{"formula": "tungstenite (tungsten disulfide)", "sg": "P63/mmc", "case": "point defect Sn_W", "xc": "r²SCAN+rVV10", "r_min(Sn–S), charge state q = -1 [Å]": 2.50, "Sn displacement from the ideal lattice site, charge state -1 [Å]": 0.07, "r_min(Sn–S), charge state q = -2 [Å]": 2.50, "Sn displacement from the ideal lattice site, charge state -2 [Å]": 0.03}
{"formula": "Ti at the coincidence interface of Cu(111) with Ti(0001)", "case": "A = 0.66 nm² per solute, coincidence lattice of 4:3 surface meshes, azimuthal rotation 30°, Ti strained by -0.6% and -0.6%", "xc": "PBEsol", "remark": "the same calculation in r2SCAN missed its lab check; an idealized interface, with no sites tried inside the Ti; the conductor would break within itself first", "Δ(2γ_int) per solute atom in the Rice-Wang model, solute on the Ti fracture surface (negative = embrittling) [eV]": 0.78}